DFT results

Within HSE06, charge-compensated La/Si co-doped polar orthorhombic Hf₀.₅Zr₀.₅O₂ (Pca2_1) with La on 12.5% and Si on 6.25% of cation sites and vacancies on 3.12% of O sites (σ = 0, Hf₁₃Zr₁₃La₄Si₂O₆₂ SQS (one configuration), monodomain, direction 1 = longest axis, direction 3 = +P defined from the fluorite structure) (remark: not checked against measurements; the polar phase is strongly distorted) is found to have a piezoelectric stress constant e31 of -0.78 C/m2, a piezoelectric stress constant e32 of -0.67 C/m2, a piezoelectric stress constant e15 of -0.10 C/m2 and a piezoelectric stress constant e24 of 0.44 C/m2.

Within HSE06, Lu-doped polar orthorhombic Hf₀.₅Zr₀.₅O₂ (Pca2₁) with Lu on 12.5% of cation sites and charge-compensating vacancies on 3.12% of O sites (σ = 0, Hf₁₄Zr₁₄Lu₄O₆₂ SQS (one configuration), monodomain, direction 1 = longest axis, direction 3 = +P defined from the fluorite structure) (remark: not checked against measurements) is found to have a piezoelectric stress constant e31 of -0.09 C/m2, a piezoelectric stress constant e32 of -0.95 C/m2, a piezoelectric stress constant e15 of 0.17 C/m2 and a piezoelectric stress constant e24 of 0.66 C/m2.

Within LDA, yttrium-doped wurtzite ZnO (8.33% of the cation sites) with 4.17% compensating cation vacancies (zero pressure, one Zn₄₂Y₄O₄₈ SQS, single-domain state) (remark: not checked against measurements) is found to have a piezoelectric stress constant e31 of -0.86 C/m2, a piezoelectric stress constant e15 of -0.66 C/m2 and an e31,f of -1.40 C/m2.

Within LDA, Sc-doped polar orthorhombic Hf₀.₅Zr₀.₅O₂ (Pca2₁) with Sc on 12.5% of cation sites and charge-compensating vacancies on 3.12% of O sites (σ = 0, Hf₁₄Zr₁₄Sc₄O₆₂ SQS (one configuration), monodomain, direction 1 = longest axis, direction 3 = +P defined from the fluorite structure) (remark: not checked against measurements; the polar phase is strongly distorted) is found to have a piezoelectric stress constant e31 of 0.89 C/m2, a piezoelectric stress constant e32 of -0.95 C/m2, a piezoelectric stress constant e15 of 0.36 C/m2 and a piezoelectric stress constant e24 of 1.04 C/m2.

Within r2SCAN, La-doped polar orthorhombic ZrO₂ (Pca2₁) with La on 6.25% of cation sites and charge-compensating vacancies on 1.56% of O sites (biaxially strained (-3%) (001) film, one Zr₃₀La₂O₆₃ special quasi-random supercell, monodomain state, direction 1 the long axis and direction 3 the polar axis, with P measured from fluorite) (remark: not checked against measurements) is found to have a piezoelectric stress constant e31 of -0.55 C/m2, a piezoelectric stress constant e32 of -1.82 C/m2, a piezoelectric stress constant e15 of -0.01 C/m2 and a piezoelectric stress constant e24 of 0.81 C/m2.

polar orthorhombic (Pca21) ZrO2 with Al on 6.25% of the cation sites and compensating vacancies on 1.56% of the O sites ((001) film at -2% biaxial strain, one quasi-random Zr30Al2O63 cell, single domain, axis 1 the long one and 3 along the polarization as counted from fluorite) was studied in r2SCAN+rVV10 (remark: not checked against measurements), where its piezoelectric stress constant e31 equals -0.59 C/m2, its piezoelectric stress constant e32 equals -1.84 C/m2, its piezoelectric stress constant e15 equals -0.06 C/m2 and its piezoelectric stress constant e24 equals 1.03 C/m2.

Within r2SCAN, In-doped polar orthorhombic HfO₂ (Pca2₁) with In on 18.8% of cation sites and charge-compensating vacancies on 4.69% of O sites (σ = 0, Hf₂₆In₆O₆₁ SQS (one configuration), monodomain, direction 1 = longest axis, direction 3 = +P defined from the fluorite structure) (remark: not checked against measurements; the polar phase is strongly distorted) is found to have a piezoelectric stress constant e31 of -0.65 C/m2, a piezoelectric stress constant e32 of -0.51 C/m2, a piezoelectric stress constant e15 of 0.06 C/m2 and a piezoelectric stress constant e24 of 0.83 C/m2.

Within r2SCAN+rVV10, polar orthorhombic (Pca21) HfO2 with Sc on 18.8% of the cation sites and compensating vacancies on 4.69% of the O sites (stress-free, one quasi-random Hf26Sc6O61 cell, single domain, axis 1 the long one and 3 along the polarization as counted from fluorite) (remark: not checked against measurements; the polar phase is strongly distorted; a more distorted form of the stress-free polar phase is lower) is found to have a piezoelectric stress constant e31 of 1.16 C/m2, a piezoelectric stress constant e32 of -0.28 C/m2, a piezoelectric stress constant e15 of 0.14 C/m2 and a piezoelectric stress constant e24 of 0.84 C/m2.

polar orthorhombic (Pca21) Hf0.5Zr0.5O2 with Y on 12.5% of the cation sites and compensating vacancies on 3.12% of the O sites (stress-free, one quasi-random Hf14Zr14Y4O62 cell, single domain, axis 1 the long one and 3 along the polarization as counted from fluorite) was studied in r2SCAN+rVV10 (remark: not checked against measurements), where its piezoelectric stress constant e31 equals 0.08 C/m2, its piezoelectric stress constant e32 equals -1.13 C/m2, its piezoelectric stress constant e15 equals 0.23 C/m2 and its piezoelectric stress constant e24 equals 0.75 C/m2.

Within r2SCAN+rVV10, polar Pca2₁ ZrO₂ with cation-site fractions of 6.25% Ba and 6.25% W (σ = 0, Zr₂₈Ba₂W₂O₆₄ SQS (one configuration), monodomain, direction 1 = longest axis, direction 3 = +P defined from the fluorite structure) (remark: not checked against measurements) is found to have a piezoelectric stress constant e31 of -3.64 C/m2, a piezoelectric stress constant e32 of -1.95 C/m2, a piezoelectric stress constant e15 of -0.39 C/m2 and a piezoelectric stress constant e24 of 1.31 C/m2.

FE o-phase HfO₂ (Pca2_1) containing clusters of adjacent substitutional Y atoms (12.5% of cations) and compensating O vacancies (3.12% of O sites) (at zero stress, Hf₂₈Y₄O₆₂ supercell without domain walls, tensor axes: 1 long axis, 3 along P (P = 0 in fluorite)) was studied in r2SCAN (remark: not checked against measurements), where its piezoelectric stress constant e31 equals 0.41 C/m2, its piezoelectric stress constant e32 equals -1.19 C/m2, its piezoelectric stress constant e15 equals 0.20 C/m2 and its piezoelectric stress constant e24 equals 0.79 C/m2.

Within HSE06, w-AlN:Sc with Sc at 50% of cation sites, located in every other (0001) cation plane (Al₂₄Sc₂₄N₄₈ supercell, zero stress, monodomain) is found to have a piezoelectric stress constant e31 of -0.57 C/m2, a piezoelectric stress constant e15 of -0.29 C/m2 and an e31,f of -1.86 C/m2.

Within LDA, wurtzite Al0.67Sc0.33N with Hf on 12.5% of the cation sites and compensating vacancies on 4.17% of the cation sites (stress-free, one quasi-random Al24Sc16Hf6N48 cell, single domain) (remark: not checked against measurements) is found to have a piezoelectric stress constant e31 of -0.91 C/m2, a piezoelectric stress constant e15 of -0.10 C/m2 and an e31,f of -5.33 C/m2.

Within PBEsol, La-doped polar orthorhombic Hf₀.₅Zr₀.₅O₂ (Pca2₁) with La on 18.8% of cation sites and charge-compensating vacancies on 4.69% of O sites (σ = 0, Hf₁₃Zr₁₃La₆O₆₁ SQS (one configuration), monodomain, direction 1 = longest axis, direction 3 = +P defined from the fluorite structure) (remark: not checked against measurements) is found to have a piezoelectric stress constant e31 of -0.51 C/m2, a piezoelectric stress constant e32 of -0.47 C/m2, a piezoelectric stress constant e15 of -0.04 C/m2 and a piezoelectric stress constant e24 of 0.63 C/m2.

Within LDA, Ga-doped polar orthorhombic Hf₀.₅Zr₀.₅O₂ (Pca2₁) with Ga on 6.25% of cation sites and charge-compensating vacancies on 1.56% of O sites (biaxially strained (-3%) (001) film, one Hf₁₅Zr₁₅Ga₂O₆₃ special quasi-random supercell, monodomain state, direction 1 the long axis and direction 3 the polar axis, with P measured from fluorite) (remark: not checked against measurements) is found to have a piezoelectric stress constant e31 of 0.16 C/m2, a piezoelectric stress constant e32 of -1.63 C/m2, a piezoelectric stress constant e15 of 0.18 C/m2 and a piezoelectric stress constant e24 of 1.10 C/m2.

Within PBEsol, Mg-doped polar orthorhombic HfO₂ (Pca2₁) with Mg on 9.38% of cation sites and charge-compensating vacancies on 4.69% of O sites (σ = 0, Hf₂₉Mg₃O₆₁ SQS (one configuration), monodomain, direction 1 = longest axis, direction 3 = +P defined from the fluorite structure) (remark: not checked against measurements) is found to have a piezoelectric stress constant e31 of -0.05 C/m2, a piezoelectric stress constant e32 of -0.93 C/m2, a piezoelectric stress constant e15 of 0.20 C/m2 and a piezoelectric stress constant e24 of 0.90 C/m2.

charge-compensated Y/Ga co-doped polar orthorhombic ZrO₂ (Pca2_1) with Y on 6.25% and Ga on 6.25% of cation sites and vacancies on 3.12% of O sites (σ = 0, Zr₂₈Y₂Ga₂O₆₂ SQS (one configuration), monodomain, direction 1 = longest axis, direction 3 = +P defined from the fluorite structure) was studied in HSE06 (remark: not checked against measurements; the polar phase is strongly distorted), where its piezoelectric stress constant e31 equals -0.49 C/m2, its piezoelectric stress constant e32 equals -1.31 C/m2, its piezoelectric stress constant e15 equals -0.04 C/m2 and its piezoelectric stress constant e24 equals 0.75 C/m2.

Within LDA, polar orthorhombic (Pca21) Hf0.5Zr0.5O2 with Al on 6.25% of the cation sites, Gd on 6.25% of the cation sites and compensating vacancies on 3.12% of the O sites (stress-free, one quasi-random Hf14Zr14Al2Gd2O62 cell, single domain, axis 1 the long one and 3 along the polarization as counted from fluorite) (remark: not checked against measurements) is found to have a piezoelectric stress constant e31 of 0.85 C/m2, a piezoelectric stress constant e32 of -1.85 C/m2, a piezoelectric stress constant e15 of -0.37 C/m2 and a piezoelectric stress constant e24 of 1.50 C/m2.

Within r2SCAN+rVV10, Ba-doped polar orthorhombic ZrO₂ (Pca2₁) with Ba on 3.12% of cation sites and charge-compensating vacancies on 1.56% of O sites (biaxially strained (-3%) (001) film, one Zr₃₁BaO₆₃ special quasi-random supercell, monodomain state, direction 1 the long axis and direction 3 the polar axis, with P measured from fluorite) (remark: not checked against measurements) is found to have a piezoelectric stress constant e31 of -0.66 C/m2, a piezoelectric stress constant e32 of -2.30 C/m2, a piezoelectric stress constant e15 of -0.02 C/m2 and a piezoelectric stress constant e24 of 0.79 C/m2.

Within HSE06, polar orthorhombic Hf₀.₅Zr₀.₅O₂ containing Ge on 6.25% of cation sites and uncompensated V_O on 3.12% of O sites (σ = 0, Hf₁₅Zr₁₅Ge₂O₆₂ SQS (one configuration), monodomain, direction 1 = longest axis, direction 3 = +P defined from the fluorite structure) (remark: not checked against measurements) is found to have a piezoelectric stress constant e31 of -1.95 C/m2, a piezoelectric stress constant e32 of -1.61 C/m2, a piezoelectric stress constant e15 of -0.40 C/m2 and a piezoelectric stress constant e24 of 0.50 C/m2.

polar orthorhombic (Pca21) HfO2 with Sc on 9.38% of the cation sites and P on 9.38% of the cation sites (stress-free, one quasi-random Hf26Sc3P3O64 cell, single domain, axis 1 the long one and 3 along the polarization as counted from fluorite) was studied in r2SCAN (remark: not checked against measurements), where its piezoelectric stress constant e31 equals -1.81 C/m2, its piezoelectric stress constant e32 equals -1.25 C/m2, its piezoelectric stress constant e15 equals -0.18 C/m2 and its piezoelectric stress constant e24 equals 0.68 C/m2.

Within PBEsol, Ca/Hf co-substituted wurtzite Al₀.₆₇Sc₀.₃₃N with cation-site fractions of 8.33% Ca and 8.33% Hf (zero pressure, one Al₂₄Sc₁₆Hf₄Ca₄N₄₈ SQS, single-domain state) (remark: not checked against measurements) is found to have a piezoelectric stress constant e31 of -0.86 C/m2, a piezoelectric stress constant e15 of -0.18 C/m2 and an e31,f of -5.07 C/m2.

Within PBEsol, wurtzite GaN with B on 16.7% of the cation sites ((0001) film at 0% biaxial strain, one quasi-random Ga40B8N48 cell, single domain) (remark: not checked against measurements) is found to have a piezoelectric stress constant e31 of -0.43 C/m2, a piezoelectric stress constant e15 of -0.24 C/m2 and an e31,f of -0.34 C/m2.

Within PBEsol, the polar Pca2₁ phase of Hf₀.₅Zr₀.₅O₂ with 6.25 cat.% Ti (biaxially strained (-3%) (001) film, one Hf₁₅Zr₁₅Ti₂O₆₄ special quasi-random supercell, monodomain state, direction 1 the long axis and direction 3 the polar axis, with P measured from fluorite) (remark: not checked against measurements) is found to have a piezoelectric stress constant e31 of -0.73 C/m2, a piezoelectric stress constant e32 of -1.88 C/m2, a piezoelectric stress constant e15 of -0.01 C/m2 and a piezoelectric stress constant e24 of 0.99 C/m2.

Within r2SCAN, Ca/Si co-substituted wurtzite AlN with cation-site fractions of 16.7% Ca and 16.7% Si ((0001) film, equibiaxial strain -1%, one SQS realization (Al₃₂Ca₈Si₈N₄₈), single polarization domain) (remark: not checked against measurements) is found to have a piezoelectric stress constant e31 of -0.70 C/m2, a piezoelectric stress constant e15 of -0.42 C/m2 and an e31,f of -0.89 C/m2.

polar orthorhombic (Pca21) Hf0.5Zr0.5O2 with La on 6.25% of the cation sites and compensating vacancies on 1.56% of the O sites ((001) film at -2% biaxial strain, one quasi-random Hf15Zr15La2O63 cell, single domain, axis 1 the long one and 3 along the polarization as counted from fluorite) was studied in r2SCAN+rVV10 (remark: not checked against measurements), where its piezoelectric stress constant e31 equals -1.84 C/m2, its piezoelectric stress constant e32 equals -3.04 C/m2, its piezoelectric stress constant e15 equals 0.01 C/m2 and its piezoelectric stress constant e24 equals 0.82 C/m2.

Within r2SCAN+rVV10, Gd-doped polar orthorhombic ZrO₂ (Pca2₁) with Gd on 6.25% of cation sites and charge-compensating vacancies on 1.56% of O sites (biaxially strained (+2%) (111) film, one Zr₃₀Gd₂O₆₃ special quasi-random supercell, monodomain state, direction 1 the long axis and direction 3 the polar axis, with P measured from fluorite) (remark: not checked against measurements) is found to have a piezoelectric stress constant e31 of -1.39 C/m2, a piezoelectric stress constant e32 of -1.87 C/m2, a piezoelectric stress constant e15 of -0.09 C/m2 and a piezoelectric stress constant e24 of 0.93 C/m2.

Within r2SCAN+rVV10, Ca/Si co-substituted wurtzite AlN with cation-site fractions of 16.7% Ca and 16.7% Si (zero pressure, one Al₃₂Ca₈Si₈N₄₈ SQS, single-domain state) (remark: not checked against measurements) is found to have a piezoelectric stress constant e31 of -0.58 C/m2, a piezoelectric stress constant e15 of -0.36 C/m2 and an e31,f of -0.94 C/m2.

Within PBEsol, Cd-doped polar orthorhombic Hf₀.₅Zr₀.₅O₂ (Pca2₁) with Cd on 9.38% of cation sites and charge-compensating vacancies on 4.69% of O sites (σ = 0, Zr₁₅Hf₁₄Cd₃O₆₁ SQS (one configuration), monodomain, direction 1 = longest axis, direction 3 = +P defined from the fluorite structure) (remark: not checked against measurements; the polar phase is strongly distorted; a more distorted form of the stress-free polar phase is lower) is found to have a piezoelectric stress constant e31 of 0.54 C/m2, a piezoelectric stress constant e32 of -0.55 C/m2, a piezoelectric stress constant e15 of 0.45 C/m2 and a piezoelectric stress constant e24 of 1.21 C/m2.

Sc-doped polar orthorhombic ZrO₂ (Pca2₁) with Sc on 12.5% of cation sites and charge-compensating vacancies on 3.12% of O sites (σ = 0, Zr₂₈Sc₄O₆₂ SQS (one configuration), monodomain, direction 1 = longest axis, direction 3 = +P defined from the fluorite structure) was studied in HSE06 (remark: not checked against measurements; the polar phase is strongly distorted), where its piezoelectric stress constant e31 equals -0.01 C/m2, its piezoelectric stress constant e32 equals -1.34 C/m2, its piezoelectric stress constant e15 equals -0.03 C/m2 and its piezoelectric stress constant e24 equals 0.66 C/m2.

Within PBEsol, wurtzite-type GaN with antimony substituted on 25% of the cation sites (zero pressure, one Ga₃₆Sb₁₂N₄₈ SQS, single-domain state) (remark: not checked against measurements; the gap is narrow, which makes responses unsure) is found to have a piezoelectric stress constant e31 of 0.34 C/m2, a piezoelectric stress constant e15 of -0.21 C/m2 and an e31,f of 0.51 C/m2.